Calculations on HfZr3TiN5 (I4mm) with DFT (PBEsol) yield a DOS near EF (about ±0.4 eV) of 0.360 states/eV per atom.